Crystal & Symmetry & System & experiment & Functional & Remark & Result \\
\hline
NaLaAg2Zn2 & Cm & under uniaxial strain of +0.8% in the [010] direction & - & DFT-PBEsol & - & lattice constant a 10.37 Å; lattice constant b 4.701 Å; lattice constant c 7.238 Å; density 6.593 g/cm³; mean distance to the nearest neighbour 2.765 Å; shortest distance from La to its first shell of neighbours 3.075 Å \\
AgCuIn2 & Pmm2 & at 16 GPa & - & DFT-r2SCAN & - & longest distance from In to its first shell of neighbours 3.079 Å; change in volume -14.36 % \\
PbSiSe2Te & - & atomically thin sheet & - & MACE-MPA-0 (machine-learned potential) & doubtful: it includes the strain energy of another functional's geometry & energy of formation -0.15 eV per atom \\
antiperovskite Ca3SnO & - & +1.5% (001) biaxial strain & - & DFT-PBE & - & lowest optical phonon at the zone centre (negative if imaginary) 104.0 cm⁻¹ \\
BST50 & Amm2 & under uniaxial strain of +3% in the [010] direction & Ba0.5Sr0.5TiO3 (alloy, Pm-3m): optical gap 3.2 eV (film, spin-coated at 8000 rpm on Si(100), annealed 850 C, reflectance Tauc plot) & rev-vdW-DF2 & - & computed band gap 1.74 eV \\
monoclinic sodium hydroxide & P2_1/m & +2.25% (010) biaxial strain & - & DFT-PBEsol & doubtful & hole mass (harmonic mean over directions) 1.297 m_e \\
MoNbS4 & P-6m2 & -1.2% biaxial strain in the (0001) plane & - & DFT (LDA) & - & volume 17.1 Å³ per atom \\
aluminum nitride & - & - & bulk modulus 211 GPa (wurtzite) & DFT-r2SCAN & - & bulk modulus 212 GPa \\
Mg2GeSiN4 & P2_1 & -1% (010) biaxial strain & - & PBE0@PBE & - & computed smallest direct gap 5.836 eV \\
YSc3GaN5 & R3m & - & - & PET-OMat-S (machine-learned potential) & - & lowest optical phonon at the zone centre (negative if imaginary) 63.61 cm⁻¹ \\
Ni5AgSn2 & Amm2 & - & - & DFT-PBEsol & - & volume 13.3 Å³ per atom \\
titanium nitride & - & under uniaxial strain of +1% in the [111] direction & - & DFT-PBEsol & - & density of states within about 0.2 eV of the Fermi level 0.403 states/eV per atom; mean Fermi velocity 7.320 10⁵ m/s; energy relative to the unstrained cell 1.223 meV/atom; uniaxial stress, positive in tension 4.162 GPa \\